[r2SCAN] HgZn7S7Te (Pm), neutral zinc vacancy (V_{Zn}) (site 1 of 7), cell size N_atoms = 32: average outward displacement of the defect's nearest neighbors = 0.029 Å, largest displacement of a host atom = 0.215 Å